MS-B86bl run on IrCu (Pm-3m) finished: formation energy from the elements = 0.33 eV atom⁻¹
MS2 run on CuCdAlSe3 (Cm) finished: formation energy from the elements = -0.60 eV atom⁻¹